First-principles data

Within DFT-HSE06, Rh on Si's site in β-Si3N4 [P63/m] (charge -2, spin 3/2, about Cs symmetry, nucleus: Si with 4 N at 1.64 to 1.76 Å, 3.08 Å from the atom with the most spin, mean of 2 alike) (remark: the isotropic part lacks core polarization) is found to have an isotropic ²⁹Si hyperfine coupling a of -4.17 MHz and an axial ²⁹Si hyperfine coupling b (A∥ = a + 2b) of 0.45 MHz.
Vanadium (V, which isn't a vacancy) on Si's site next to a vacancy of Si in 4H-SiC [P63mc] (4H polytype, charge -2, spin 1/2, on the hexagonal site of Si and the quasi-cubic site of Si, about C1 symmetry, nucleus: Si with 4 C at 1.83 to 1.91 Å, 1.83 Å from the atom with the most spin, the lower in isotropic coupling's size of 2 such) was studied in r2SCAN on HSE06 geometries (remark: the ground state is unsure; the isotropic part lacks core polarization), where its isotropic ²⁹Si hyperfine coupling a equals 26.5 MHz and its axial ²⁹Si hyperfine coupling b (A∥ = a + 2b) equals 0.49 MHz.
Au_Si-Ga_Si in elemental silicon (charge 0, spin 1, about C3v symmetry, nucleus: Si with 4 Si at 2.35 to 2.36 Å, 7.72 Å from the atom with the most spin, mean of 6 alike) was studied in PBEsol on HSE06 geometries (remark: the ground state is unsure; the isotropic part lacks core polarization), where its isotropic ²⁹Si hyperfine coupling a equals -3.12 MHz and its axial ²⁹Si hyperfine coupling b (A∥ = a + 2b) equals -1.03 MHz.
Within PBEsol on HSE06 geometries, Ti on Hf's site next to a vacancy of Si in HfSiO4 [I41/amd] (charge -3, spin 1/2, about Cs symmetry, nucleus: Si with 4 O at 1.62 to 1.63 Å, 3.72 Å from the atom with the most spin) (remark: the isotropic part lacks core polarization) is found to have an isotropic ²⁹Si hyperfine coupling a of -29.3 MHz and an axial ²⁹Si hyperfine coupling b (A∥ = a + 2b) of -3.32 MHz.
Within r2SCAN on HSE06 geometries, Co_Si in sinoite (disilicon dinitride oxide) (charge -1, spin 2, about C1 symmetry, nucleus: Si with 1 O at 1.63 Å and 3 N at 1.68 to 1.74 Å, 2.96 Å from the atom with the most spin) (remark: the isotropic part lacks core polarization) is found to have an isotropic ²⁹Si hyperfine coupling a of -0.88 MHz and an axial ²⁹Si hyperfine coupling b (A∥ = a + 2b) of -0.40 MHz.